Q: What does r2SCAN+rVV10 give for an unsupported ultrathin film of rutile-phase TiO2 (P42/mnm) consisting of 6 cation planes parallel to (110) (2×1 lateral cell (38 Å²), no adsorbates, 1 substitutional Si at Ti sites, dopants in the subsurface cation layer) (remark: not checked against measurements)?
A: The solution energy (taking up α-cristobalite and giving off rutile TiO2) is 0.987 eV per Si and the E_vac offset change vs. undoped film (dopant-side face − far face) is 0.11 eV.

Task: estimate the r2SCAN+rVV10 result for a substrate-free Hf0.5Zr0.5O2 film with a thickness of 6 cation layers, cut parallel to the (111) plane of the polar Pca21 crystal (polar axis c, Hf and Zr in alternate planes, with 1 × (OH⁻ added on the positive face and H⁺ added on the negative face), doped with 1 Si for Hf per 45 Å² cell, dopants in the outermost cation layer at the polarization's negative face) (remark: not checked against measurements; includes a lasting rearrangement of the host).
Answer: energy to dissolve Si, consuming low cristobalite and producing monoclinic HfO2 0.689 eV per Si